compound	symmetry	system	theory	remark	E_form [eV/atom]	measured
orthorhombic Sc3AlB2N6	Amm2	-	r2SCAN+rVV10	doubtful: it includes the strain energy of another functional's geometry	-0.90	-
orthorhombic Li2BiSbO4	Pmma	-	r2SCAN	-	-1.57	-
tetragonal NiFe2Co	I4/mmm	-	MACE-MPA-0 (machine-learned potential)	-	0.01	-
orthorhombic CdZn2Te3	C222	-	PBEsol	-	-0.28	-
monoclinic HfPtNi2Si4	Pm	-	r2SCAN	-	-0.48	-
rhombohedral Mg2ZrVS6	R3	-	PET-OMat-S (machine-learned potential)	-	-1.19	-
monoclinic GeCO4	Cc	-	LDA	doubtful: it includes the strain energy of another functional's geometry	-1.49	-
anatase titanium dioxide	-	relaxed from anatase	PBEsol	-	-3.16	formation enthalpy -938.92 kJ/mol (anatase, 298 K)
cubic NaAg3I4	P-43m	-	vdW-DF-C09	-	-0.70	-
orthorhombic TaNbO5	Cmcm	-	MACE-MPA-0 (machine-learned potential)	-	-2.76	-
trigonal ordered GaSe0.75S0.25	P3m1	-	SevenNet-0+D3(BJ) (machine-learned potential)	-	-0.61	-
monoclinic TiSiN2O	Cm	-	SevenNet-0 (machine-learned potential)	-	-1.75	-